Calculated properties

Q: What does r2SCAN give for EuNi9In2 (P4/mbm)?
A: The volume is 13.6 Å³ per atom.

Task: estimate the r2SCAN result for YRuIn3 (Pm-3m, cubic).
Answer: unscreened plasma energy of free electrons 3.23 eV, lowest plasmon 13.75 eV, sunlight absorbed by an opaque piece 47 %, daylight through a 10 nm film 24 % and mean interband ε2 from 800 to 2500 nm 25

Task: estimate the r2SCAN result for Ca5Al5Sn (P-6m2, hexagonal).
Answer: interband ε2 (3 eV) 12 and interband ε2 (5 eV) 5.3

Task: estimate the r2SCAN result for Zr6MnSb2 (P-62m, hexagonal).
Answer: net magnetic moment 0.00 μB per atom

Task: estimate the r2SCAN result for Ba4SrCa8 (R-3m, rhombohedral).
Answer: bulk modulus 13 GPa

Task: estimate the r²SCAN shifted to the HSE06 gap result for NaNpS2 (I41/amd, tetragonal).
Answer: refractive index at 589 nm (across c) 2.13 and refractive index at 589 nm (along c) 2.89

Q: What does r2SCAN give for Y3Ag4In2 (C2/m, monoclinic)?
A: The volume is 23.1 Å³ per atom.

Q: What does r2SCAN give for Pd3Cu2Ga (Cmmm, orthorhombic)?
A: The plasma frequency is 5.68 eV, the rms Fermi velocity is 8.05 ×10⁵ m/s, the resistivity times mean free path is 12.8 ×10⁻¹⁶ Ω m², the lowest plasma frequency is 4.80 eV, the highest plasma frequency is 6.74 eV and the resistivity times mean free path along best axis is 9.49 ×10⁻¹⁶ Ω m².

Q: What does r2SCAN give for V12MnGa3 (Pmmm, orthorhombic)?
A: The magnetisation is 0.18 T and the spin polarisation at Fermi level is -30 %.

Task: estimate the r2SCAN result for Ta3NbPt (P21/m).
Answer: states at Fermi level with spin-orbit coupling 0.64 per eV per atom and cohesive energy with spin-orbit coupling 7.13 eV/atom

Q: What does r2SCAN give for KLi3TiO4 (P-1)?
A: The energy above hull is 0.0 meV/atom, the cohesive energy is 4.94 eV/atom and the density is 2.71 g/cm³.

Task: estimate the r2SCAN result for Sc6RhSe2 (P-62m, hexagonal).
Answer: reflectance (450 nm) 35 %, reflectance (550 nm) 51 %, reflectance (633 nm) 55 % and reflectance (650 nm) 56 %

Q: What does r2SCAN give for MgNb2Ir2 (P4/mbm, tetragonal)?
A: The plasma frequency is 3.51 eV, the rms Fermi velocity is 3.58 ×10⁵ m/s, the resistivity times mean free path is 15.8 ×10⁻¹⁶ Ω m², the lowest plasma frequency is 3.28 eV, the highest plasma frequency is 3.93 eV and the resistivity times mean free path along best axis is 11.9 ×10⁻¹⁶ Ω m².

Q: What does r2SCAN give for Sc4Ru2PdIn (R-3m, rhombohedral)?
A: The resistivity times mean free path along worst axis is 21.5 ×10⁻¹⁶ Ω m².

Q: What does r²SCAN+U give for La2CuIrO6 (P21/m, monoclinic)?
A: The electrons per atom (filled shells, Ir 5d) is 6.7, the band centre from the Fermi level (filled shells, Ir 5d) is -3.37 eV, the electrons per atom (filled shells, O 2p) is 4.9 and the band centre from the Fermi level (filled shells, O 2p) is -3.73 eV.

Task: estimate the r2SCAN result for Y4FeGa (P-1, triclinic) (remark: metallic, and in good metals electrons carry most of the heat).
Answer: bulk over shear modulus 2.51, longitudinal sound speed 3.81 km/s, transverse sound speed 1.94 km/s, mean sound speed 2.17 km/s, Debye temperature 218 K and minimum lattice thermal conductivity 0.48 W/(m K)